Calculated properties

With PBE0-D3(BJ)//ωB97X-D3(BJ), we obtain for the gas-phase proton-transfer reaction BCl3 + (CH3)2NNH2 → BCl2NHN(CH3)2 + HCl a ΔrH(298 K) of -56.3 kJ/mol.
With CCSD(T)//ωB97X-D3(BJ), we obtain for the gas-phase dissociative electron attachment e⁻ + IrOF2 → IrF2 + O⁻ (remark: not checked against measurements; some of this molecule's thresholds have a large triples correction; includes a large, rough spin-orbit shift) a thermodynamic threshold (T = 0 K) of 2.84 eV.